First-principles data

compound & symmetry & system & method & result & expt. \\
\hline
Cu8ZnCdO10 & R-3m & - & MACE-MPA-0 (machine-learned potential) & lowest optical phonon at the zone centre (negative if imaginary) -178.6 cm⁻¹ & - \\
Zr$_{3}$Te$_{2}$S & R32 & (0001) biaxial strain, ε$_{∥}$ = +1.6%, ε$_{⊥}$ = 0 & PET-OMat-S (machine-learned potential) & lowest optical phonon at the zone centre (negative if imaginary) 103.4 cm⁻¹ & - \\
In$_{3}$Al$_{3}$P$_{4}$As$_{2}$ & Cm & - & PET-OMat-S+D3(BJ) (machine-learned potential) & lowest optical phonon at the zone centre (negative if imaginary) 50.51 cm⁻¹ & - \\
SrPbSn$_{2}$O$_{6}$ & P4/mmm & - & MACE-MPA-0 (machine-learned potential) & lowest optical phonon at the zone centre (negative if imaginary) -95.82 cm⁻¹ & - \\
LaCeH$_{6}$ & R$\bar{3}$m & - & MACE-MPA-0 (machine-learned potential) & lowest optical phonon at the zone centre (negative if imaginary) 84.24 cm⁻¹ & - \\
WV$_{5}$N$_{6}$ & C2/m & - & MACE-MPA-0 (machine-learned potential) & lowest optical phonon at the zone centre (negative if imaginary) 91.74 cm⁻¹ & - \\
Zr$_{2}$CN & P4/mmm & +1.5% biaxial strain parallel to (100) & DFT (PBEsol) & lowest optical phonon at the zone centre (negative if imaginary) 206.6 cm⁻¹ & - \\
LaTeF & P4/nmm & - & DFT (PBEsol) & lowest optical phonon at the zone centre (negative if imaginary) 72.48 cm⁻¹ & - \\
hexagonal La$_{2}$O$_{3}$ & P$\bar{3}$m1 & (0001) biaxial strain, ε$_{∥}$ = +3%, ε$_{⊥}$ = 0 & r2SCAN meta-GGA & lowest optical phonon at the zone centre (negative if imaginary) 94.01 cm⁻¹; mean electronic relative permittivity 4.419; long-wavelength refractive index (mean over directions) 2.102; birefringence (extraordinary less ordinary index) -0.011 & unstrained La2O3 (P-3m1): electronic permittivity 4 (from refractive index squared), refractive index 2.03 (at 589 nm, only one index listed) \\
Li2SbVO6 & R-3 & - & vdW-DF-C09 & lowest optical phonon at the zone centre (negative if imaginary) 141.5 cm⁻¹ & - \\
CdZn2O3 & I-4m2 & +1.5% biaxial strain in the (001) plane & PET-MAD-S 1.6+D3(BJ) (machine-learned potential) & lowest optical phonon at the zone centre (negative if imaginary) 81.14 cm⁻¹ & - \\
Cd2MgSSe2 & I-4m2 & - & DFT (PBE) & lowest optical phonon at the zone centre (negative if imaginary) 49.43 cm⁻¹ & - \\
RuCoNiSi$_{6}$ & P3m1 & - & MACE-MPA-0 (machine-learned potential) & lowest optical phonon at the zone centre (negative if imaginary) 71.93 cm⁻¹ & - \\
antifluorite Rb$_{2}$S & - & -3% biaxial strain parallel to (001) & DFT (PBE) & lowest optical phonon at the zone centre (negative if imaginary) 78.98 cm⁻¹; mean electronic relative permittivity 3.210 & - \\
WNi$_{2}$ & I4/mmm & - & DFT (PBE) & lowest optical phonon at the zone centre (negative if imaginary) 135.4 cm⁻¹ & - \\
BaMoS4 & I41/a & - & DFT (PBEsol) & lowest optical phonon at the zone centre (negative if imaginary) -33.69 cm⁻¹ & - \\
ScYN$_{2}$ & P3m1 & - & DFT (PBEsol) & lowest optical phonon at the zone centre (negative if imaginary) 225.4 cm⁻¹; mean electronic relative permittivity 7.236; long-wavelength refractive index (mean over directions) 2.690 & - \\
Zr4CoIr3Sb4 & P-43m & on the lattice of Ti4CoIr3Sb4 & DFT (PBEsol) & lowest optical phonon at the zone centre (negative if imaginary) 117.6 cm⁻¹; mean electronic relative permittivity 15.76; long-wavelength refractive index (mean over directions) 3.969; birefringence (extraordinary less ordinary index) 0.000 & - \\
OsGe & P2$_{1}$3 & -0.8% biaxial strain parallel to (111) & DFT (PBEsol) & lowest optical phonon at the zone centre (negative if imaginary) 95.42 cm⁻¹ & - \\
ordered InGa$_{0.5}$Al$_{0.5}$O$_{3}$ & R3 & - & DFT (PBEsol) & lowest optical phonon at the zone centre (negative if imaginary) 138.1 cm⁻¹; mean electronic relative permittivity 4.432; long-wavelength refractive index (mean over directions) 2.105; birefringence (extraordinary less ordinary index) -0.007 & - \\
PbZrO$_{3}$ & P4mm & constrained to the PbTiO$_{3}$ lattice & rev-vdW-DF2 & lowest optical phonon at the zone centre (negative if imaginary) 67.08 cm⁻¹ & - \\
SnCSi$_{2}$O$_{8}$ & Pm & - & MACE-MPA-0 (machine-learned potential) & lowest optical phonon at the zone centre (negative if imaginary) -545.1 cm⁻¹ & - \\
wurtzite InP & - & - & SevenNet-l3i5 (machine-learned potential) & lowest optical phonon at the zone centre (negative if imaginary) 69.68 cm⁻¹ & - \\
wurtzite AlSb & P63mc & - & DFT (PBE) & lowest optical phonon at the zone centre (negative if imaginary) 47.62 cm⁻¹ & - \\
CdI$_{2}$ & - & 2D slab, isotropic in-plane strain of +1.5% & DFT (PBEsol) & lowest optical phonon at the zone centre (negative if imaginary) 50.83 cm⁻¹ & - \\
NaMoS3 & Pm-3m & at 1.5 GPa & DFT-LDA & lowest optical phonon at the zone centre (negative if imaginary) -48.00 cm⁻¹ & - \\
Hf$_{2}$SiMoN$_{4}$ & P4mm & - & PET-OMat-S (machine-learned potential) & lowest optical phonon at the zone centre (negative if imaginary) -373.5 cm⁻¹ & - \\
Ni4GeSi3 & R3 & - & SevenNet-l3i5 (machine-learned potential) & lowest optical phonon at the zone centre (negative if imaginary) 101.0 cm⁻¹ & - \\
GeSiO4 & Cmmm & -1.5% biaxial strain in the (001) plane & DFT (PBEsol) & lowest optical phonon at the zone centre (negative if imaginary) 177.0 cm⁻¹; mean electronic relative permittivity 3.852 & - \\
rhombohedral CsGeCl$_{3}$ & - & +1.5% strain applied along the [1$\bar{1}$00] axis & DFT (PBE) & lowest optical phonon at the zone centre (negative if imaginary) 25.21 cm⁻¹ & - \\
Ca$_{2}$MgF$_{6}$ & P$\bar{3}$m1 & - & PET-MAD-S 1.6 (machine-learned potential) & lowest optical phonon at the zone centre (negative if imaginary) 75.00 cm⁻¹ & - \\
SnSiGeO6 & P2 & - & rigid-ion Morse (force field) & lowest optical phonon at the zone centre (negative if imaginary) -37.63 cm⁻¹ & - \\